crystal & symmetry & case & experiment & method & result \\
\hline
KNaMgCdBi2 & Pmm2 & - & - & MACE-MPA-0 (machine-learned potential) & volume per atom 32.7 A^3/atom \\
CaSO & Imm2 & - & - & MS1 & directional harmonic mean hole mass ⟨1/m_h*⟩⁻¹ 1.299 m_0 \\
SiC (silicon carbide) & P3m1 & sheared by +2.25% between the [11-20] and [0001] axes & unstrained SiC (phase not stated): electron mass 0.6 m_e (mean value) & DFT (r2SCAN) & electron effective mass m* 0.35 m_0 \\
Ga2Al5P4Bi3 & R3m & - & - & PET-OMAD-S (machine-learned potential) & Hill shear modulus 24.73 GPa; modulus of elasticity (Hill average) 65.12 GPa; C11 91.17 GPa; C12 43.26 GPa; C13 38.05 GPa; C33 113.3 GPa \\
Ti2ZrMoS8 & P2/m & -1.5% uniaxial strain along [100] & - & PBEsol+DMFT & max. long-lived d moment (PM state) 0.688 μB; highest instantaneous on-site magnetic moment of the d electrons 1.921 μB; quasiparticle mass enhancement 1/Z 1.461 \\
AgCu3 & C2/m & - & - & hybrid DFT (HSE06) & calculated energy band gap 0.00 eV \\
KHf2Cl6 & P-31m & - & - & DFT-PBEsol & formation energy from the elements -1.63 eV/atom \\
TlNbOBr4 & C2 & +1.6% biaxial strain parallel to (010) & - & r²SCAN+rVV10 & volume per atom 27.8 A^3/atom \\